H interstitial in an amorphous In-W mixed oxide (In:W = 5:1 by moles of metal), q = +1, O–H group with O–In = 2.15, 2.18, 2.56 Å and H···O = 1.96 Å to the next O
functional: r2SCAN meta-GGA
remark: a learned potential made the glass; this method's wavenumbers just missed their lab check
harmonic ν(O-H): 3533 1/cm
O–H bond distance: 0.977 Å
Bader charge on H: 0.62 e

H interstitial in an amorphous In-Mg mixed oxide (In:Mg = 5:1 by moles of metal), q = +1, hydroxyl site: O coordinated by Mg (2.12 Å), In (2.24 Å), In (2.29 Å), next O 1.9 Å away from H
functional: r2SCAN meta-GGA
remark: a learned potential made the glass; this method's wavenumbers just missed their lab check
harmonic ν(O-H): 3457 1/cm
O–H bond distance: 0.978 Å
Bader charge on H: 0.58 e

H interstitial in amorphous In-Sn-Zn-O (In:Sn:Zn = 1:1:1), q = -1, O–H group with O–Sn = 2.15, 2.31, 2.33 Å and H···O = 1.48 Å to the next O
functional: r2SCAN meta-GGA
remark: a learned potential made the glass; this method's wavenumbers just missed their lab check
harmonic ν(O-H): 2194 1/cm
O–H bond distance: 1.047 Å
Bader charge on H: 0.63 e

interstitial H in amorphous In-Nb oxide (In:Nb = 5:1), charge -1, as a hydroxyl whose O is bonded to In at 2.17 Å, In at 2.18 Å, with the next O 2.28 Å from H
functional: r2SCAN meta-GGA
remark: a learned potential made the glass; this method's wavenumbers just missed their lab check
harmonic ν(O-H): 3713 1/cm
O–H bond distance: 0.966 Å
Bader charge on H: 0.57 e

H interstitial in amorphous In-Si-Zn-O (In:Si:Zn = 3:1:2), q = -1, O–H group with O–In = 2.17, 2.19, 2.28 Å and H···O = 1.5 Å to the next O
functional: r2SCAN meta-GGA
remark: a learned potential made the glass; this method's wavenumbers just missed their lab check
harmonic ν(O-H): 2662 1/cm
O–H bond distance: 1.018 Å
Bader charge on H: 0.63 e

interstitial H in amorphous In-Ga-Sn oxide (In:Ga:Sn = 4:1:1), charge +1, as a hydroxyl whose O is bonded to Sn at 2.09 Å, Ga at 2.11 Å, Sn at 2.41 Å, with the next O 1.44 Å from H
functional: r2SCAN meta-GGA
remark: a learned potential made the glass; this method's wavenumbers just missed their lab check
harmonic ν(O-H): 2362 1/cm
O–H bond distance: 1.035 Å
Bader charge on H: 0.63 e